rock-salt TaC [Fm-3m], neutral O interstitial, 32-atom cell, Ta-rich by DFT-PBE (remark: doubtful: it includes the strain energy of another functional's geometry) → E_f 2.92 eV
Sc₃InAl₂N₆ [#156], neutral aluminum vacancy (site 2 of 2), 48-atom cell, μ_i = μ_i(pure element) by DFT-r2SCAN → E_f 7.52 eV
In₃AlO₆ [#146], neutral lithium at an interstitial site, 40-atom cell, μ_i = μ_i(pure element) by MACE-MPA-0 (machine-learned potential) → E_f -0.67 eV
SnSi2CGe2 [P3m1], neutral Si-on-Ge antisite (next to 4 Si), 24-atom cell, from the pure elements by DFT-PBEsol → E_f -0.08 eV